amorphous Ga-Zn-O with Ga:Zn = 1:2, O atom (neighbours Ga at 1.85 Å (which has 4 O), Ga at 1.92 Å (4 O), Zn at 1.96 Å (4 O); 2.76 Å from the defect) at an O vacancy (charge 0; the missing O was bonded to 2 Ga and 1 Zn; nearest metals Zn at 1.5 Å, Ga at 1.9 Å, Ga at 2.4 Å, Zn at 3.2 Å and Zn at 3.4 Å) by r2SCAN with a full core hole (remark: such values missed their lab check; a learned potential made the glass) => change in oxygen K-edge X-ray absorption onset energy from that of the same atom without the defect -0.25 eV, ΔE_centroid (O K-edge XAS, relative to the same atom without the defect) -0.18 eV
amorphous HfO2 on an amorphous InGaZnO4 substrate, O atom (bonded to 1 Ga at 1.83 Å and 2 Zn at 1.91 to 1.97 Å; 4.8 Å from the defect's centre; 1.4 Å into the amorphous InGaZnO4 from the interface) at an O vacancy (charge 0; 2.4 Å into the amorphous InGaZnO4 from the interface) in a stack by PBEsol ΔSCF on HSE06 geometries (remark: atoms' shifts narrowly missed their lab check; one small model of the interface; includes a wider rearrangement of the stack; atoms move off their sites; not converged with the cell's size) => O 1s binding energy shift relative to the average inside the defect-free amorphous InGaZnO4 -0.67 eV, O 1s initial-state shift with respect to the average binding energy in the interior of the amorphous InGaZnO4 without the defect -0.70 eV
the reaction CoCl2* → CoCl* + Cl* on Si-terminated CoSi2(111) precovered with 5.4 Co per nm², 1.12 nm² cell by RPBE//rev-vdW-DF2 => transition-state energy relative to the adsorbed reactant 0.45 eV, E_a,rev (from separately adsorbed products) 0.21 eV, E_a,app (from the gas-phase reactant) -2.40 eV, transition-state destabilization relative to the clean surface, both energies referenced to the gas (positive = less stable) -0.34 eV
bare AlN(10-10), ordered monolayer of the thiol C7H8S (R-SH → RS* + H*, R = benzyl, H* on a surface anion), 2.59 molecules per nm², 2 per cell by optB88-vdW on rev-vdW-DF2 geometries (remark: not checked against measurements) => energy of reaction per attached molecule starting from the unfunctionalised substrate and the gas (negative if downhill) -3.70 eV
Zn diffusion along the coincidence interface of Cu(001) with TiN(001), matched at 13:9 surface cells, rotated by 33.7°, TiN strained by 1.5% and 1.5% by r²SCAN (remark: this method missed its lab check; an idealized interface) => energy difference between substitutional Zn and the most stable state of Zn there 0.00 eV, relative stability of the Zn_Cu–V_Cu pair (energy above the most stable Zn state there) 0.27 eV, energy of the Zn interstitial/interstitialcy relative to the lowest-energy Zn configuration there 0.43 eV
clean (100) facet of MgO, ordered monolayer of the carboxylic acid C13H26O2 (R-COOH → RCOO* + H*, R = dodecyl, H* on a surface anion), 4.55 molecules per nm², 2 per cell by BEEF-vdW on rev-vdW-DF2 geometries (remark: not checked against measurements) => energy of reaction per attached molecule starting from the unfunctionalised substrate and the gas (negative if downhill) -2.07 eV
an O vacancy holding two H in amorphous In-Zn oxide (In:Zn = 1:2) by DD-PBE0 (remark: a learned potential made the glass; not checked against measurements) => standard deviation over sites of the Fermi level at which charge states +2 and 0 have equal formation energy 0.19 eV
a free-standing (010) film of 6 cation layers cut from polar orthorhombic (Pca21) ZrO2, polar axis c, 2×1 cell, bare, doped with 2 La for Zr and 1 O vacancy per 54 Å² cell, dopants in the second cation layer by r2SCAN on r2SCAN+rVV10 geometries (remark: the same calculation in r2SCAN+rVV10 missed its lab check; the doped film is only metastable with the dopants in the middle) => E_seg vs. slab center (negative favors segregation) -0.038 eV per La